Simulation summary

1. CsPbInCl6 (P312), -1.6% uniaxial strain along [11-20]: PBEsol+D3(BJ) calculated VBM–CBM gap 3.37 eV
2. tetragonal TiZrBi (I4/mmm): HSE ΔE_f -0.22 eV/atom